First-principles data

Task: estimate the B3LYP-D4/C-PCM result for the first transition state in the aqueous cleavage of the Sn-O bond of Sn(OH)3-OGa(OH)2(H2O) (a cluster model of an oxide of In, Ga, Zn or Sn, such as IGZO or ITO) by H2O2 (keeping its O-O bond) (3 further explicit waters, etchant at 1 mol/L, a path on which the metal first binds the new group; at this point: Sn-O forms).
Answer: angle between the forming bond and the leaving-group bond 74 °